DFT results

## ZrTi3Ge2 (I4mm)
PBEsol results
elastic stiffness c33: 283.6 GPa
elastic stiffness c44: 78.56 GPa
ν_H: 0.299

## BaAgSn (P4/nmm)
PBEsol+SOC results
elastic stiffness c33: 55.22 GPa
elastic stiffness c44: 12.16 GPa
ν_H: 0.297
longitudinal acoustic velocity (polycrystalline average): 2.995 km/s
v_t (polycrystal): 1.610 km/s
Debye temperature derived from elastic moduli: 171.8 K

## ZrCr6Ge6 (P6/mmm)
PBEsol results
elastic stiffness c33: 416.4 GPa
elastic stiffness c44: 105.7 GPa
ν_H: 0.247
longitudinal acoustic velocity (polycrystalline average): 6.682 km/s
v_t (polycrystal): 3.873 km/s
Debye temperature derived from elastic moduli: 536.3 K

## tetragonal Li2RaSnSe4 (I-42m)
PBEsol results
elastic stiffness c33: 42.31 GPa
elastic stiffness c44: 15.28 GPa
ν_H: 0.293
longitudinal acoustic velocity (polycrystalline average): 3.286 km/s
v_t (polycrystal): 1.777 km/s
Debye temperature derived from elastic moduli: 196.1 K

## CsRbBr2F2 (I4mm)
PBEsol results
elastic stiffness c33: 59.16 GPa
elastic stiffness c44: 4.11 GPa
ν_H: 0.332
longitudinal acoustic velocity (polycrystalline average): 2.727 km/s
v_t (polycrystal): 1.367 km/s
Debye temperature derived from elastic moduli: 149.9 K

## rhombohedral Cs5CuBi2 (R-3m)
PBEsol results
elastic stiffness c33: 32.90 GPa
elastic stiffness c44: 2.27 GPa
ν_H: 0.352
longitudinal acoustic velocity (polycrystalline average): 1.882 km/s
v_t (polycrystal): 0.900 km/s
Debye temperature derived from elastic moduli: 85.02 K

## tetragonal Nb8Ni (I4/mmm)
PBEsol results
elastic stiffness c33: 268.6 GPa
elastic stiffness c44: 43.04 GPa
ν_H: 0.385
longitudinal acoustic velocity (polycrystalline average): 5.323 km/s
v_t (polycrystal): 2.301 km/s
Debye temperature derived from elastic moduli: 302.4 K

## hexagonal V2ZnN (P6_3/mmc)
PBEsol results
elastic stiffness c33: 299.6 GPa
elastic stiffness c44: 112.4 GPa
ν_H: 0.238
longitudinal acoustic velocity (polycrystalline average): 7.163 km/s
v_t (polycrystal): 4.202 km/s
Debye temperature derived from elastic moduli: 617.3 K

## tetragonal Y5Au4Al (P4/mmm)
PBEsol results
elastic stiffness c33: 121.8 GPa
elastic stiffness c44: 40.63 GPa
ν_H: 0.324
longitudinal acoustic velocity (polycrystalline average): 3.826 km/s
v_t (polycrystal): 1.951 km/s
Debye temperature derived from elastic moduli: 230.6 K

## rhombohedral CoCuO3 (R-3)
r2SCAN results
elastic stiffness c33: 303.8 GPa
elastic stiffness c44: 36.23 GPa
ν_H: 0.394
longitudinal acoustic velocity (polycrystalline average): 6.882 km/s
v_t (polycrystal): 2.882 km/s
Debye temperature derived from elastic moduli: 467.4 K

## tetragonal AuCuIn2Te4 (I-4)
vdW-DF3-opt2 results
elastic stiffness c33: 59.89 GPa
elastic stiffness c44: 22.32 GPa
ν_H: 0.347

## rhombohedral In5Ga2PSb6 (R3m)
PBEsol results
elastic stiffness c33: 89.93 GPa
elastic stiffness c44: 20.79 GPa
ν_H: 0.290
empirically predicted hardness H_V: 3.459 GPa